Relaxed structures from a DFT study of Ge on Ga's site at the Ga core of the 30° Shockley partial in GaAs (F-43m)

They can include metastable forms and reference structures, such as a clean host or a free molecule. Learned potentials proposed many of the starting structures, and made any amorphous part.

The defect in the dipole's cell (As288Ga287Ge, charge +1), relaxed in r2SCAN:
576
Lattice="21.4436 -19.6645 0.9696 20.3312 19.6645 -0.8532 0 0 16.0337" pbc="T T T"
As 12.494 9.401 -0.358
Ga 28.723 10.222 -0.288
As 17.195 6.132 -0.183
As 24.149 6.123 -0.153
Ga 19.516 6.94 -0.151
Ga 26.455 6.937 -0.206
As 19.489 9.394 -0.164
As 26.426 9.387 -0.21
Ga 14.83 10.201 -0.233
Ga 21.806 10.206 -0.158
As 14.863 12.667 -0.206
Ga 24.118 13.477 -0.151
As 21.91 2.852 -0.072
Ga 17.26 3.681 -0.118
Ga 24.214 3.671 -0.098
As 21.807 12.661 -0.123
Ga 17.198 13.48 -0.132
As 24.139 15.931 -0.076
Ga 22.022 0.4 0.046
As 17.266 15.938 -0.046
Ga 19.6 16.782 -0.019
As 12.97 -0.459 0.142
Ga 15.214 0.411 0.053
Ga 26.858 -2.852 0.241
Ga 12.988 -2.92 0.288
As 29.298 -6.929 0.406
As 31.648 -3.592 0.414
Ga 10.731 -6.308 0.469
Ga 31.639 -6.101 0.509
As 10.758 -3.899 0.476
As 8.393 -7.009 0.595
Ga 6.103 -2.902 0.719
Ge 34.008 -2.812 0.863
As 6.142 -0.428 0.859
Ga 3.906 0.444 0.966
As 41.232 -0.42 1.098
Ga 38.95 0.426 1.158
As 4.222 2.886 1.204
As 34.15 -0.355 1.251
Ga 6.584 3.685 1.268
As 6.637 6.143 1.37
Ga 34.489 3.749 1.502
As 34.527 6.188 1.532
Ga 8.981 6.924 1.559
Ga 11.327 10.234 1.623
As 11.427 2.807 1.683
As 32.195 2.981 1.667
As 13.689 6.128 1.723
Ga 29.907 6.995 1.669
As 29.892 9.433 1.693
As 9.584 -0.625 1.764
Ga 13.743 3.671 1.798
Ga 27.673 3.681 1.85
As 27.62 6.135 1.789
Ga 16.017 6.942 1.806
As 16.001 9.4 1.786
As 22.961 9.389 1.842
Ga 18.328 10.209 1.838
Ga 25.271 10.201 1.803
As 25.263 12.652 1.835
As 18.431 2.857 1.911
As 25.378 2.857 1.91
Ga 20.743 3.671 1.92
As 20.678 6.123 1.862
Ga 22.99 6.936 1.852
As 18.343 12.667 1.876
Ga 20.664 13.486 1.893
As 23.216 -0.42 2.048
As 30.023 -0.409 1.954
Ga 25.513 0.406 2.01
As 20.714 15.942 1.978
Ga 23.031 16.775 1.958
As 16.277 -0.417 2.114
Ga 11.767 0.393 2.075
Ga 18.574 0.408 2.07
As 18.736 -16.781 2.206
Ga 21.05 -15.952 2.174
As 21.043 -3.686 2.191
Ga 16.409 -2.87 2.217
Ga 23.354 -2.87 2.194
As 21.109 -13.499 2.25
Ga 16.5 -12.67 2.309
Ga 23.43 -12.682 2.261
As 16.503 -10.221 2.334
As 23.451 -10.226 2.29
Ga 18.812 -9.406 2.29
Ga 25.776 -9.414 2.335
As 18.79 -6.954 2.274
As 25.769 -6.957 2.308
Ga 21.101 -6.138 2.258
As 14.117 -3.706 2.307
As 28.059 -3.68 2.284
Ga 14.157 -6.16 2.352
Ga 28.092 -6.137 2.385
Ga 9.558 -3.013 2.408
Ga 30.372 -2.807 2.355
Ga 32.136 0.651 2.408
As 30.447 -10.263 2.487
Ga 11.876 -9.443 2.465
As 11.862 -7.001 2.495
As 32.788 -6.95 2.551
Ga 7.235 -6.203 2.614
Ga 35.126 -6.181 2.746
As 7.251 -3.758 2.669
Ga 7.496 0.412 2.746
As 35.191 -3.7 2.852
Ga 37.576 -2.87 2.924
As 2.836 -0.425 2.975
Ga 0.556 0.425 3.036
As 37.796 -0.426 3.14
Ga 35.514 0.365 3.255
As 7.797 2.826 3.26
As 35.616 2.852 3.454
Ga 10.171 3.583 3.61
As 10.164 6.069 3.596
Ga 33.379 6.987 3.558
Ga 31.082 3.84 3.684
As 31.051 6.255 3.674
Ga 12.493 6.924 3.702
As 12.494 9.401 3.654
Ga 28.736 10.222 3.717
As 14.926 2.852 3.846
As 28.838 2.862 3.84
As 17.189 6.126 3.827
Ga 26.462 6.948 3.799
As 19.489 9.394 3.845
As 26.431 9.399 3.797
Ga 14.823 10.22 3.774
As 14.844 12.691 3.805
As 21.915 2.854 3.934
Ga 17.252 3.671 3.895
Ga 24.215 3.672 3.909
As 24.157 6.125 3.854
Ga 19.511 6.938 3.859
Ga 21.808 10.209 3.85
As 21.817 12.666 3.885
Ga 17.181 13.487 3.879
Ga 24.132 13.486 3.857
As 24.182 15.945 3.93
Ga 22.057 0.404 4.043
Ga 28.9 0.385 3.986
As 17.226 15.944 3.973
Ga 19.563 16.779 3.991
As 19.765 -0.418 4.064
As 26.62 -0.422 4.058
Ga 15.056 0.408 4.088
As 22.187 -16.78 4.172
Ga 17.582 -15.963 4.228
Ga 24.517 -15.951 4.184
As 17.578 -3.691 4.218
As 24.533 -3.692 4.22
Ga 19.878 -2.869 4.186
As 12.733 -0.438 4.198
As 17.639 -13.506 4.297
As 24.585 -13.497 4.269
Ga 19.951 -12.683 4.263
Ga 26.917 -12.686 4.334
As 19.966 -10.227 4.291
Ga 15.35 -9.414 4.35
Ga 22.282 -9.411 4.29
As 15.329 -6.966 4.34
As 22.266 -6.956 4.272
Ga 17.632 -6.143 4.279
Ga 24.586 -6.145 4.297
Ga 12.941 -2.887 4.3
Ga 26.849 -2.865 4.255
As 13.05 -10.243 4.436
As 26.95 -10.224 4.353
As 29.295 -6.937 4.414
As 31.651 -3.589 4.416
Ga 29.283 -9.412 4.464
Ga 10.672 -6.145 4.487
Ga 31.622 -6.076 4.514
As 10.638 -3.665 4.5
As 8.384 -6.995 4.603
Ga 6.172 -2.903 4.722
As 6.418 -0.439 4.817
Ga 34.01 -2.829 4.872
Ga 4.094 0.417 4.938
Ga 32.249 0.65 4.886
As 41.155 -0.422 5.126
Ga 38.872 0.422 5.206
As 4.251 2.873 5.202
As 34.377 -0.426 5.278
Ga 6.599 3.675 5.261
As 6.647 6.137 5.367
Ga 34.51 3.752 5.484
As 34.536 6.191 5.541
As 32.226 2.977 5.637
Ga 8.987 6.926 5.56
Ga 11.325 10.25 5.629
As 11.385 2.784 5.715
As 13.677 6.112 5.736
Ga 29.902 7.001 5.705
As 29.89 9.438 5.711
Ga 13.723 3.647 5.816
Ga 27.666 3.685 5.827
As 27.615 6.139 5.797
Ga 16.007 6.937 5.813
As 15.994 9.4 5.789
Ga 18.323 10.208 5.844
Ga 25.269 10.196 5.813
As 25.257 12.646 5.849
As 18.437 2.858 5.917
As 25.372 2.856 5.919
Ga 20.747 3.671 5.927
As 20.68 6.124 5.869
Ga 22.992 6.935 5.857
As 22.959 9.387 5.85
As 18.34 12.666 5.878
Ga 20.662 13.487 5.895
Ga 23.033 16.781 5.95
As 30.234 -0.352 5.952
Ga 18.592 0.408 6.042
Ga 25.476 0.404 6.049
As 20.713 15.943 5.973
As 16.302 -0.422 6.061
As 23.189 -0.423 6.076
As 18.718 -16.783 6.22
Ga 21.036 -15.952 6.186
As 21.04 -3.687 6.205
Ga 16.412 -2.874 6.21
Ga 23.35 -2.872 6.205
As 21.103 -13.498 6.26
Ga 16.505 -12.665 6.317
Ga 23.423 -12.676 6.271
As 16.505 -10.217 6.346
As 23.45 -10.221 6.298
Ga 18.813 -9.404 6.302
Ga 25.776 -9.408 6.345
As 18.788 -6.953 6.288
As 25.774 -6.949 6.317
Ga 14.162 -6.164 6.345
Ga 21.099 -6.14 6.27
As 14.12 -3.712 6.285
As 28.071 -3.661 6.293
Ga 30.389 -2.782 6.333
Ga 11.626 0.382 6.272
Ga 11.877 -9.447 6.439
As 11.866 -7.006 6.436
Ga 28.1 -6.123 6.39
As 30.449 -10.262 6.493
As 32.787 -6.936 6.554
Ga 7.228 -6.216 6.633
Ga 9.524 -3.011 6.625
As 7.225 -3.776 6.715
Ga 35.124 -6.149 6.78
As 35.175 -3.689 6.875
As 2.872 -0.417 6.913
Ga 7.352 0.433 6.947
Ga 37.526 -2.872 6.959
Ga 0.585 0.424 6.99
As 37.709 -0.415 7.2
As 9.517 -0.618 7.255
Ga 35.42 0.452 7.339
As 7.759 2.852 7.289
As 35.602 2.906 7.479
Ga 10.149 3.601 7.632
As 10.154 6.081 7.607
Ga 33.372 6.994 7.565
Ga 31.08 3.732 7.674
As 31.07 6.181 7.674
Ga 12.488 6.931 7.71
As 12.493 9.406 7.659
Ga 28.723 10.221 7.728
As 28.81 2.888 7.839
As 17.193 6.137 7.833
Ga 26.455 6.937 7.81
As 26.426 9.387 7.806
Ga 14.826 10.216 7.784
As 14.853 12.678 7.812
Ga 28.99 0.446 7.915
As 14.948 2.851 7.853
As 21.911 2.851 7.945
Ga 17.259 3.684 7.899
Ga 24.215 3.671 7.918
As 24.149 6.123 7.864
Ga 19.514 6.943 7.865
As 19.486 9.397 7.853
Ga 21.804 10.208 7.859
As 21.803 12.663 7.894
Ga 17.186 13.489 7.885
Ga 24.114 13.477 7.866
As 24.134 15.931 7.941
As 26.695 -0.409 8.034
As 17.25 15.945 7.97
Ga 19.583 16.781 7.997
As 19.722 -0.416 8.082
Ga 15.215 0.412 8.07
Ga 22.022 0.4 8.063
As 22.194 -16.782 8.171
Ga 17.582 -15.953 8.246
Ga 24.524 -15.954 8.182
As 17.562 -3.686 8.229
As 24.538 -3.685 8.228
Ga 19.867 -2.867 8.196
As 12.97 -0.459 8.159
As 17.64 -13.498 8.308
As 24.588 -13.499 8.268
Ga 19.952 -12.679 8.274
Ga 26.923 -12.696 8.335
As 19.97 -10.225 8.301
Ga 22.286 -9.408 8.3
As 22.272 -6.954 8.28
Ga 17.62 -6.14 8.29
Ga 24.59 -6.139 8.304
Ga 12.988 -2.92 8.304
Ga 26.854 -2.856 8.256
As 13.03 -10.222 8.444
As 26.951 -10.232 8.359
Ga 15.339 -9.411 8.359
As 15.314 -6.96 8.351
As 29.292 -6.938 8.422
As 31.641 -3.587 8.415
Ga 29.282 -9.414 8.47
Ga 10.731 -6.308 8.486
Ga 31.617 -6.07 8.516
As 10.758 -3.899 8.493
As 8.393 -7.01 8.611
Ga 6.099 -2.902 8.736
Ga 33.994 -2.802 8.879
As 6.141 -0.428 8.875
Ga 3.905 0.443 8.982
As 41.227 -0.422 9.114
Ga 38.942 0.418 9.174
As 4.221 2.885 9.22
As 34.16 -0.362 9.29
Ga 6.583 3.686 9.284
As 6.637 6.144 9.387
Ga 34.488 3.753 9.52
As 34.528 6.192 9.55
Ga 8.982 6.927 9.575
Ga 11.325 10.25 9.636
As 11.428 2.807 9.7
As 32.189 3 9.688
As 13.689 6.13 9.739
Ga 29.907 6.997 9.686
As 29.892 9.435 9.709
As 9.583 -0.624 9.78
Ga 13.743 3.672 9.815
As 27.621 6.137 9.805
Ga 16.015 6.947 9.824
As 15.998 9.407 9.803
Ga 25.271 10.201 9.819
As 18.431 2.858 9.926
As 25.379 2.857 9.927
Ga 20.743 3.672 9.936
Ga 27.674 3.683 9.865
As 20.678 6.124 9.878
Ga 22.991 6.937 9.869
As 22.96 9.389 9.858
Ga 18.325 10.214 9.856
As 18.337 12.671 9.892
As 25.263 12.652 9.85
Ga 20.659 13.488 9.91
As 30.039 -0.402 9.97
Ga 25.514 0.406 10.025
As 20.706 15.944 9.994
Ga 23.025 16.775 9.975
As 16.277 -0.417 10.131
As 23.217 -0.419 10.066
Ga 11.767 0.393 10.092
Ga 18.574 0.408 10.086
As 18.733 -16.785 10.223
Ga 21.046 -15.954 10.191
As 21.044 -3.685 10.209
Ga 16.41 -2.869 10.234
Ga 23.355 -2.869 10.211
As 21.108 -13.5 10.267
Ga 16.5 -12.666 10.327
Ga 23.428 -12.683 10.278
As 23.45 -10.227 10.307
Ga 18.813 -9.404 10.307
As 18.791 -6.952 10.291
As 25.766 -6.957 10.325
Ga 21.102 -6.137 10.275
As 14.118 -3.706 10.324
As 28.048 -3.679 10.303
Ga 30.361 -2.814 10.329
As 16.504 -10.218 10.351
Ga 25.774 -9.415 10.351
Ga 14.157 -6.16 10.368
Ga 28.089 -6.135 10.396
Ga 9.557 -3.013 10.424
Ga 32.166 0.661 10.384
As 30.448 -10.26 10.502
Ga 11.877 -9.443 10.482
As 11.863 -7.001 10.511
As 32.791 -6.936 10.554
Ga 7.235 -6.204 10.63
As 7.251 -3.759 10.685
Ga 35.13 -6.15 10.774
Ga 7.496 0.413 10.762
As 35.191 -3.691 10.865
Ga 37.547 -2.883 10.952
As 2.836 -0.425 10.991
Ga 0.556 0.424 11.049
As 37.792 -0.432 11.158
Ga 35.513 0.376 11.246
As 7.797 2.826 11.277
As 35.618 2.86 11.472
Ga 10.171 3.584 11.626
As 10.164 6.07 11.612
Ga 33.38 6.989 11.576
Ga 31.08 3.854 11.701
As 31.05 6.265 11.694
Ga 12.492 6.927 11.717
As 12.494 9.404 11.667
Ga 28.737 10.222 11.734
As 17.189 6.126 11.842
Ga 26.463 6.949 11.815
As 26.432 9.399 11.813
Ga 14.823 10.221 11.797
As 14.844 12.693 11.826
As 14.926 2.852 11.862
As 28.839 2.868 11.856
Ga 17.252 3.67 11.911
Ga 24.216 3.672 11.925
As 24.157 6.126 11.87
Ga 19.511 6.938 11.875
As 19.49 9.394 11.86
Ga 21.808 10.209 11.867
As 21.817 12.667 11.9
Ga 17.181 13.488 11.901
Ga 24.132 13.486 11.873
As 24.182 15.945 11.945
Ga 28.906 0.391 11.99
As 21.915 2.854 11.95
As 17.228 15.945 11.992
Ga 19.564 16.779 12.014
As 19.765 -0.417 12.081
As 26.625 -0.418 12.074
Ga 15.057 0.408 12.104
Ga 22.058 0.404 12.059
As 22.187 -16.78 12.188
Ga 17.581 -15.958 12.243
Ga 24.516 -15.951 12.201
As 17.578 -3.691 12.235
As 24.533 -3.691 12.241
Ga 19.879 -2.869 12.203
As 12.733 -0.438 12.215
As 17.642 -13.502 12.313
As 24.585 -13.496 12.286
Ga 19.953 -12.681 12.279
Ga 26.918 -12.685 12.35
As 19.967 -10.225 12.309
Ga 22.284 -9.409 12.307
As 22.268 -6.955 12.289
Ga 17.632 -6.142 12.297
Ga 24.587 -6.144 12.314
Ga 12.941 -2.887 12.316
Ga 26.849 -2.86 12.271
As 26.95 -10.223 12.369
Ga 15.351 -9.412 12.367
As 15.329 -6.964 12.357
As 29.296 -6.935 12.427
As 31.655 -3.586 12.409
As 13.051 -10.241 12.454
Ga 29.284 -9.41 12.478
Ga 10.672 -6.145 12.503
Ga 31.622 -6.071 12.515
As 10.638 -3.665 12.516
As 8.384 -6.995 12.62
Ga 6.172 -2.903 12.737
As 6.418 -0.439 12.833
Ga 34.016 -2.823 12.855
Ga 32.252 0.666 12.866
Ga 4.094 0.417 12.954
As 41.16 -0.422 13.143
Ga 38.879 0.424 13.205
As 4.251 2.874 13.218
As 34.375 -0.422 13.275
Ga 6.599 3.676 13.278
As 6.648 6.138 13.383
Ga 34.511 3.754 13.497
As 32.227 2.983 13.65
As 34.538 6.192 13.559
Ga 8.987 6.926 13.577
Ga 11.327 10.243 13.644
As 11.385 2.783 13.731
Ga 29.902 7.004 13.726
As 29.89 9.44 13.73
Ga 13.723 3.646 13.832
Ga 27.665 3.687 13.843
As 13.677 6.111 13.751
As 27.615 6.14 13.814
Ga 16.009 6.932 13.83
As 15.998 9.393 13.806
Ga 25.269 10.196 13.829
As 18.437 2.857 13.933
As 25.372 2.857 13.936
Ga 20.747 3.671 13.943
As 20.68 6.123 13.885
Ga 22.992 6.935 13.874
As 22.96 9.387 13.866
Ga 18.327 10.204 13.862
As 25.258 12.646 13.865
As 18.346 12.662 13.894
Ga 20.668 13.486 13.913
As 30.243 -0.328 13.963
As 20.721 15.942 13.989
Ga 23.038 16.782 13.967
As 16.302 -0.422 14.077
As 23.189 -0.422 14.093
Ga 18.592 0.408 14.058
Ga 25.476 0.406 14.063
As 18.719 -16.782 14.233
Ga 21.037 -15.951 14.202
As 21.041 -3.687 14.223
Ga 16.411 -2.874 14.227
Ga 23.35 -2.871 14.223
As 21.104 -13.497 14.277
Ga 16.506 -12.664 14.332
Ga 23.425 -12.674 14.288
As 23.453 -10.218 14.315
Ga 18.814 -9.404 14.319
As 18.789 -6.952 14.305
As 25.779 -6.945 14.334
Ga 21.1 -6.139 14.287
As 14.12 -3.711 14.302
As 28.081 -3.657 14.315
Ga 30.393 -2.751 14.3
Ga 11.626 0.381 14.289
As 16.505 -10.216 14.364
Ga 25.779 -9.405 14.362
Ga 14.162 -6.163 14.362
Ga 28.107 -6.121 14.403
As 30.45 -10.261 14.508
Ga 11.877 -9.446 14.457
As 11.866 -7.005 14.453
As 32.785 -6.94 14.562
Ga 7.229 -6.216 14.649
Ga 9.524 -3.011 14.641
As 7.226 -3.776 14.731
Ga 35.12 -6.173 14.807
As 35.185 -3.681 14.891
As 2.875 -0.416 14.93
Ga 37.56 -2.858 14.987
Ga 0.589 0.426 15.006
Ga 7.352 0.433 14.964
As 37.727 -0.408 15.214
As 9.517 -0.618 15.272
Ga 35.436 0.44 15.312
As 7.759 2.852 15.305
As 35.599 2.895 15.497
Ga 10.149 3.6 15.649
As 10.154 6.08 15.624
Ga 33.371 6.993 15.581
Ga 31.082 3.726 15.688
As 31.07 6.178 15.694
Ga 12.488 6.926 15.726
Ga 28.985 0.448 15.925
As 14.948 2.851 15.869
As 28.809 2.889 15.856
As 19.722 -0.416 16.099
As 26.693 -0.407 16.05
As 22.197 -16.78 16.187
Ga 24.527 -15.952 16.198
As 17.561 -3.687 16.246
As 24.543 -3.684 16.245
Ga 19.865 -2.867 16.213
Ga 17.582 -15.959 16.26
As 17.639 -13.502 16.324
As 24.591 -13.497 16.285
Ga 19.951 -12.681 16.291
As 19.97 -10.226 16.317
Ga 22.286 -9.408 16.317
As 22.273 -6.953 16.297
Ga 17.62 -6.14 16.307
Ga 24.593 -6.138 16.321
Ga 26.925 -12.694 16.352
As 26.955 -10.227 16.376
Ga 15.338 -9.412 16.376
As 15.313 -6.961 16.369
As 13.029 -10.223 16.462
Ga 29.288 -9.412 16.487
